r²SCAN+rVV10 predicts that the band of the antisymmetric C-H stretch of CH3 bonded to Al (4 modes per cell) at the reacting site before the step O-H* + O-AlMe2* → (O)2AlMe* + CH4 (earlier: AlMe3 monomer binds at O-H and loses Me as CH4) on amorphous InGaZnO4 with 6.9 OH per nm² (1.2 nm² cell) (remark: such values missed their lab check in r2SCAN+rVV10; one small patch, and a learned potential made the glass; noisy force constants) has a harmonic wavenumber of the band's lowest mode of 3055 cm-1 and a harmonic wavenumber of the band's highest mode of 3067 cm-1.

r²SCAN+rVV10 gives the band of the antisymmetric C-H stretch of CH3 bonded to Ir (2 modes per cell) at the reacting site before the step Me* + H* → CH4 (earlier: CH4 dissociates at a bond to H) on clean Ir(111) surface (1.0 nm² supercell) (remark: such values missed their lab check in r2SCAN+rVV10) a harmonic wavenumber of the band's lowest mode of 3105 cm-1 and a harmonic wavenumber of the band's highest mode of 3110 cm-1.

r²SCAN+rVV10 gives the band of the bend of CH bonded to two C and two Ta (mixed with the C-C stretch of CH bonded to two C and two Ta; the 6th highest in wavenumber of 9 such; 3 modes per cell) at the reacting site after the step RuCp2 → Ru(C5H5)* + C5H5* on bare Ta(110) (1.2 nm² cell) (remark: such values missed their lab check in r2SCAN+rVV10; the product may have lower forms) a harmonic wavenumber of the band's lowest mode of 865 cm-1 and a harmonic wavenumber of the band's highest mode of 903 cm-1.

r²SCAN+rVV10 gives the band of the rock of CH3 bonded to N (mixed with the antisymmetric deformation of CH3 bonded to N; the highest in wavenumber of 3 such; 3 modes per cell) at the reacting site after the step La-O-H* + Hf(NMe2)4 → La-O-Hf(NMe2)3* + HNMe2 (earlier: LaCp3 binds at O-H and loses Cp as CpH, then H2O replaces the grafted group's Cp with OH, releasing CpH (twice)) on α-cristobalite SiO2(101) with 4.9 single silanols per nm² (1.6 nm² cell) (remark: such values missed their lab check in r2SCAN+rVV10; other bonds also changed, which the equation doesn't show; the product may have lower forms) a harmonic wavenumber of the band's lowest mode of 1257 cm-1, a harmonic wavenumber of the band's highest mode of 1279 cm-1, a harmonic wavenumber (as seen by a field normal to the surface) of 1259 cm-1 and a harmonic wavenumber (as seen by a field parallel to the surface) of 1276 cm-1.

r²SCAN+rVV10 predicts that the band of the rock of NH2 bonded to Si (5 modes per cell) at the reacting site before the step Ru(dmbd)(CO)3 → Ru(dmbd)(CO)2* + CO (dmbd = 2,3-dimethylbutadiene) on β-Si3N4(0001) with 6.0 NH2 and 6.0 NH per nm² (1.5 nm² cell) (remark: such values missed their lab check in r2SCAN+rVV10) has a harmonic wavenumber of the band's lowest mode of 870 cm-1, a harmonic wavenumber of the band's highest mode of 909 cm-1, a harmonic wavenumber (as seen by a field normal to the surface) of 902 cm-1 and a harmonic wavenumber (as seen by a field parallel to the surface) of 878 cm-1.

r²SCAN+rVV10 gives the band of the antisymmetric Si-C stretch of CH3 bonded to Si (mixed with the rock of CH3 bonded to Si; 2 modes per cell) at the reacting site after the step SiMe3(NMe2) → SiMe3* + NMe2* on clean alpha-Al2O3 (0001) (1.4 nm² supercell) (remark: such values missed their lab check in r2SCAN+rVV10; other bonds also changed, which the equation doesn't show; the product may have lower forms) a harmonic wavenumber of the band's lowest mode of 678 cm-1 and a harmonic wavenumber of the band's highest mode of 702 cm-1.

r²SCAN+rVV10 predicts that the band of the bend of SnH bonded to three Si (2 modes per cell) at the reacting site before the step H* + H* → H2(g) (at neighbouring atoms of two dimers in one row (Si-H and Sn-H)) on hydrogen-terminated Si(001) 2×1 surface (2.4 nm² supercell) has a harmonic wavenumber of the band's lowest mode of 453 cm-1 and a harmonic wavenumber of the band's highest mode of 459 cm-1.

r²SCAN+rVV10 gives the band of the umbrella of CH3 bonded to N (mixed with the antisymmetric deformation of CH3 bonded to N; 8 modes per cell) at the reacting site after the step Ti(NMe2)4 → Ti(NMe2)3* + NMe2* on Ru(0001), with a quarter layer of O in hcp hollows (2×2) (1.0 nm² cell) (remark: such values missed their lab check in r2SCAN+rVV10; the product may have lower forms) a harmonic wavenumber of the band's lowest mode of 1379 cm-1 and a harmonic wavenumber of the band's highest mode of 1440 cm-1.